Simulation summary

## Al2GaInP4 (space group Pmm2)
PET-OMAD-S (machine-learned potential) results
enthalpy of formation: -0.43 eV per atom

## Br6Cs2LiSb (space group P4/mmm)
revPBE+D3(BJ) results
atomic volume: 35.1 Å^3/atom

## Al8Te2Se3S3 (space group P3m1)
PBE+D3(BJ) results
mh* (harmonic average over directions): 0.310 m₀

## MoS2Se2W (space group P-6m2), -4.5% (0001) biaxial strain
PBE+D3(BJ) results
unit-cell edge length a: 3.066 Å
unit-cell parameter c: 12.67 Å
density: 8.079 g cm⁻³
nearest-neighbor distance averaged over all atoms: 2.443 Å
shortest Se–X distance (X in the first shell): 2.495 Å
longest Se–X distance (X = first-shell neighbor): 2.495 Å